{"formula": "Fe₄Pt₃Au(112) surface", "sg": "I4/mmm, #139", "xc": "DFT-r2SCAN", "work function [eV]": 4.8}